First-principles data

SCAN gives OsC2 (Pmmn) (remark: doubtful: it includes the strain energy of another functional's geometry) a formation energy of 1.01 eV atom⁻¹.
HSE06@PBE gives Pb2LaNaO6 (I-42m) (lattice parameters set to NaLaSn2O6 values) a calculated band gap of 1.27 eV.
rVV10 predicts that Ge2Al2O5 (P-3m1) has a lowest zone-center optical phonon frequency (negative if imaginary) of -151.2 cm^-1.
GFN1-xTB (tight binding) predicts that ordered Sn0.375Si0.625 (Cmm2) (uniaxially strained by -1% along [100]) has a V/N of 24.5 Å³ per atom.
PBE gives W3O8 (Cmmm) (ε_biax = +1.5% in the (001) plane, all other strains zero) a strain energy Es of 10.47 meV per atom and an average in-plane stress (tensile positive) of 9.440 GPa.
LDA gives Al2Ga (P-3m1) (ε_biax = +2.4% in the (0001) plane) a DOS near EF (about ±0.2 eV) of 0.380 states/eV per atom and a mean Fermi velocity ⟨vF⟩ of 13.85 10⁵ m/s.
PBEsol predicts that ordered Ta0.25Nb0.75C (Pmm2) (ε_biax = +1.2% in the (100) plane) has a cell parameter a of 3.099 angstrom, a unit cell dimension b of 10.80 angstrom, a unit-cell parameter c of 5.472 angstrom, a theoretical density of 9.207 g/cm3, an average nearest-neighbour interatomic distance of 2.220 angstrom and a shortest bond length from Nb to its first coordination sphere of 2.189 angstrom.
PET-OMat-S (machine-learned potential) gives NiCo2Pd (Pmm2) a V/N of 12.1 Å³ per atom.